Calculated properties

| formula | symmetry | case | method | remark | substitutional energy [eV] |
|---|---|---|---|---|---|
| HfCl2Br2 | P2/c | Bi_Hf, 1 out of 6 | rVV10 | doubtful | 5.18 |
| D019 Ti3Sn | - | Cu_Sn, 1 out of 6 | r2SCAN+SOC | - | 1.52 |
| RhIrAl4 | P4/mmm | Ni_Rh, 1 out of 4 | vdW-DF2 | doubtful: it includes the strain energy of another functional's geometry | 0.90 |
| Zr2Ni2P3 | P-1 | Pt_Ni (site 1 of 2), 1 out of 8 | MACE-MPA-0 (machine-learned potential) | - | 0.47 |
| Zr2Zn3In3 | Pmmm | Hf_Zr, 1 out of 8 | SevenNet-l3i5 (machine-learned potential) | - | 0.48 |
| Ruddlesden-Popper Sr2TiO4 | I4/mmm | W substituting for Ti, 1 in 9 | hybrid DFT (HSE06) | - | 4.62 |
| Ga3Al3P5As | P2 | Ge_Al (next to 1 As and 3 P), 1 out of 6 | DFT-PBEsol | - | 1.73 |
| Zr4MoIn3 | P4/mmm | Ta substituting for Zr (13-fold site), 1 in 16 | r2SCAN+SOC | - | 0.36 |
| KZnSb | P-6m2 | Al_Zn, 1 out of 8 | DFT (r2SCAN) | - | 0.87 |
| Cd7HgSe7Te | P3m1 | Au_Cd (site 1 of 7), 1 out of 21 | DFT (r2SCAN) | - | 2.36 |
| CaTi2O4 | Cmcm | Mg_Ti, 1 out of 12 | r2SCAN+rVV10 | - | -0.31 |
| Ga3PSb2 | Pmm2 | Te_Sb (site 3 of 3), 1 out of 8 | DFT (LDA) | doubtful: it includes the strain energy of another functional's geometry | 0.14 |